At the MACE-MPA-0 (machine-learned potential) level, HgPb₃SSe₃ [Cm] shows a ΔEf of -0.46 eV atom⁻¹.
According to HSE, S₂SbSc [C2/c] (remark: doubtful: it includes the strain energy of another functional's geometry) has a ΔEf of -1.29 eV atom⁻¹.
At the HSE level, AlAsGaN [Pmm2] (remark: doubtful: it includes the strain energy of another functional's geometry) shows a ΔEf of -0.43 eV atom⁻¹.
According to DFT-LDA, BaLi₂P₂Sr [P3̄m1] has a ΔEf of -1.07 eV atom⁻¹.